First-principles data

Task: estimate the PBE+D3 result for K2NaAlF6 (space group Fm-3m, No. 225) (biaxially strained by -0.75% in the (111) plane).
Answer: electron effective mass m* 0.54 mₑ

Q: What does HSE03 give for In3AlN4 (space group Pm, No. 6)?
A: The calculated smallest valence-to-conduction band gap at the same k-point is 1.234 eV.

Q: What does MACE-MPA-0 (machine-learned potential) give for Ge3Si (space group P3m1, No. 156) (biaxially strained by +1.2% in the (0001) plane)?
A: The average volume per atom is 23.1 A^3/atom.

Q: What does GFN1-xTB (tight binding) give for Sn3Ge8C (space group Pm, No. 6)?
A: The bulk elastic modulus is 73 GPa.

Task: estimate the PBE result for CsCrP2Te7 (space group C2) (+2% uniaxial strain along [100]).
Answer: cell length a 10.41 Å, b-axis length 11.09 Å, lattice constant c 7.752 Å, ρ_calc 4.257 g/cc, avg. NN distance rNN 2.671 Å and minimum first-shell distance around Cr 2.677 Å

Q: What does PBEsol give for AgCd2AlTe4 (space group Amm2, No. 38) (remark: doubtful: the gap is so narrow that the bands may be inverted)?
A: The electron effective mass m* is 0.06 mₑ.

Q: What does PBE give for MgC6 (space group P6/mmm, No. 191)?
A: The ΔEf is 0.06 eV/atom.

Task: estimate the PBEsol result for LaYCu2Sb4 (space group P4mm, No. 99) (-1.2% [100] uniaxial strain).
Answer: average volume per atom 22.9 A^3/atom